Calculated properties

Sc4GaN5 (C2/m, #12)
functional: PET-OMat-S (machine-learned potential)
formation energy from the elements: -1.56 eV atom⁻¹